| Crystal | Space group | System | Method | Result |
|---|---|---|---|---|
| TiTaC2 | C2/m | - | LDA | calculated band gap 0.00 eV |
| cubic lanthanum nickel manganese sulfide La2NiMnS6 | Fm-3m | - | PBEsol | volume 18.4 Å³ per atom |
| cubic LiBaLaTeO6 | F-43m | pressurized to 8 GPa | r2SCAN | lattice constant a 7.843 Å; density 6.976 g/cm³; mean distance to the nearest neighbour 2.089 Å; shortest distance from Ba to its first shell of neighbours 2.774 Å; longest distance from Ba to its first shell of neighbours 2.774 Å; change in volume -5.762 % |
| hexagonal indium gallium selenide InGaSe2 | P-6m2 | - | PBE+D3(BJ) | calculated band gap 0.41 eV |